Computed values

Compound	Symmetry	Case	Method	VBM depth below vacuum [eV]
Br4FeLi2 (201) surface	Cmmm	Br-terminated, with Li2FeBr2 beneath, from the bulk band edges	r²SCAN+U	6.53
B2Fe2O5 (10-1) surface	P-1	O-terminated, with Fe, B and 2 O beneath, from the bulk band edges	HSE	5.22
CsNiI3	P63/mmc	(11-20) surface, ending in half a plane of CsNiI over I, from the bulk band edges	HSE	5.63
UO2Br	Cmcm	(010) surface, ending in Br over UO, from the bulk band edges	r²SCAN+rVV10	6.77
AuLaO3 (010) surface	Pbcm	LaO2-terminated, with Au beneath, from the bulk band edges	HSE	6.13
Al2(B3O7)(OH)	Pnma	(100) surface, ending in H (out of O3H) over O, 2 Al, 2 O, 3 O (out of O3H) and 2 O, from the bulk band edges	r²SCAN	7.33
B7Mg (110) surface	Imma	terminated by a half-occupied layer of B, with B beneath, from the bulk band edges	r²SCAN	5.12
Bi2O10Se3 (110) surface	C2/c	O-terminated, with a half-occupied layer of O and Se beneath, from the bulk band edges	r²SCAN	7.31
BaO4U (010) surface	Pbcm	terminated by a half-occupied layer of O, with Ba beneath, from the bulk band edges	r²SCAN	4.99
CsHMnO10P3 (100) surface	C2	terminated by a half-occupied layer of O, with P, O, a half-occupied layer of O and O beneath, from the bulk band edges	HSE	9.49
As2BaO8V (110) surface	P21/c	Ba-terminated, with O beneath, from the bulk band edges	r²SCAN+U	5.77
AlNa3P2 (110) surface	Ibam	terminated by a half-occupied layer of Na, with Na beneath, from the bulk band edges	r²SCAN	2.46
Ag2GaInSe2Te2 (110) surface	C2	Se-terminated, with Ga beneath, from the bulk band edges	r²SCAN+rVV10	5.53
FeMoO7V (010) surface	P-1	O-terminated, with FeO4 beneath, from the bulk band edges	r²SCAN+U	7.83
Al2GeO5 (100) surface	Cmcm	Al2GeO5-terminated, with Al2GeO5 beneath, from the bulk band edges	HSE	8.01
BiO11Sr2V3 (100) surface	P-1	terminated by a half-occupied layer of O, with O, a half-occupied layer of O and V beneath, from the bulk band edges	r²SCAN	7.39
IrLiO6Sr3 (110) surface	C2/c	Sr-terminated, with O beneath, from the bulk band edges	r²SCAN	2.60
Mg5Se4Te (100) surface	I-4m2	Mg5Se4Te-terminated, with Mg5Se4Te beneath, from the bulk band edges	HSE	6.14
AuInO2 (01-12) surface	R-3m	O-terminated, with AuIn beneath, from the bulk band edges	HSE	5.56
BaTi6O13	P-1	(111) surface, ending in O over 2 O and Ti, from the bulk band edges	r²SCAN	7.12
alpha-O7V2Zn2 (001) surface	-	Zn-terminated, with O beneath, from the bulk band edges	HSE	7.85
O6Si2Sn (100) surface	C2/c	terminated by 2 O, with Si beneath, from the bulk band edges	r²SCAN	8.74
AlCrLa3S7 (001) surface	P21	S-terminated, with S and La beneath, from the bulk band edges	r²SCAN	4.63
Na4O5U (110) surface	I4/m	Na-terminated, with O beneath, from the bulk band edges	r²SCAN	4.54